First-principles data

## Si₂CGe (I4̄2d, No. 122), biaxial ε∥ = -2.25%, (001) plane
r2SCAN results
strain energy per atom: 12.89 meV atom⁻¹
mean biaxial stress (tension positive): -6.292 GPa

## kesterite ZnCu₂GeS₄ (I4̄, No. 82), under biaxial strain of +3% in the (110) plane, other dimensions fixed
PBEsol results
strain energy per atom: 19.10 meV atom⁻¹
mean biaxial stress (tension positive): 5.241 GPa

## ordered Mg₀.₅Cd₀.₅S (R3m, No. 160), +0.5% axial strain in the [0001] direction
r2SCAN results
strain energy per atom: 0.107 meV atom⁻¹
tension-positive uniaxial stress: 0.376 GPa

## CsK3AuCl3 (Pm-3m), -1.5% biaxial strain in the (111) plane
LDA results
strain energy per atom: 1.027 meV atom⁻¹
mean biaxial stress (tension positive): -0.303 GPa

## ZnAu₂SiS₄ (Pmn2₁, No. 31), biaxial ε∥ = -2.4%, (001) plane
r2SCAN results
strain energy per atom: 4.055 meV atom⁻¹
mean biaxial stress (tension positive): -1.319 GPa

## 2H delafossite AlCuO₂, biaxial ε∥ = -1%, (112̄0) plane
r2SCAN results
strain energy per atom: 3.440 meV atom⁻¹
mean biaxial stress (tension positive): -5.311 GPa

## hexagonal-diamond Ge (P6₃/mmc, No. 194), +2% strain along the [11̄00] axis, no transverse cell relaxation
LDA results
strain energy per atom: 3.730 meV atom⁻¹
tension-positive uniaxial stress: 2.515 GPa

## CaMn2P2 (P-3m1), +1.5% uniaxial strain along [0001], other dimensions held
HSE06 results
remark: doubtful
strain energy per atom: 1.503 meV atom⁻¹
tension-positive uniaxial stress: 1.537 GPa

## In₂NaI₃ (Immm, No. 71), under biaxial strain of -4.5% in the (010) plane, other dimensions fixed
PBEsol results
strain energy per atom: 28.45 meV atom⁻¹
mean biaxial stress (tension positive): -3.069 GPa

## Sn₃Si₅GeC₃ (Cm, No. 8), biaxial ε∥ = +1.5%, (001) plane
r2SCAN results
strain energy per atom: 6.244 meV atom⁻¹
mean biaxial stress (tension positive): 3.549 GPa

## SrBa₂As₂ (P3̄m1, No. 164), biaxial ε∥ = -1.5%, (0001) plane
PBEsol results
strain energy per atom: 3.004 meV atom⁻¹
mean biaxial stress (tension positive): -0.882 GPa

## Hf3Fe2Ni (P4/mmm), +3% uniaxial strain along [100], other dimensions held
OFR2 results
remark: doubtful
strain energy per atom: 12.11 meV atom⁻¹

## SnIrCa (P4/nmm, No. 129), biaxial ε∥ = +1.5%, (001) plane
PET-OMat-S (machine-learned potential) results
strain energy per atom: 4.869 meV atom⁻¹
mean biaxial stress (tension positive): 2.155 GPa

## LiC₂O₂ (C2/m, No. 12), biaxial ε∥ = +1%, (010) plane
mBEEF results
strain energy per atom: -0.390 meV atom⁻¹
mean biaxial stress (tension positive): 1.056 GPa

## Al2TaC3 (P-3m1), -2% biaxial strain in the (10-10) plane
MACE-MPA-0 (machine-learned potential) results
strain energy per atom: 10.34 meV atom⁻¹
mean biaxial stress (tension positive): -8.234 GPa

## L10 NiFe (P4/mmm), +3% uniaxial strain along [100], other dimensions held
EAM (force field) results
strain energy per atom: 13.24 meV atom⁻¹
tension-positive uniaxial stress: 12.46 GPa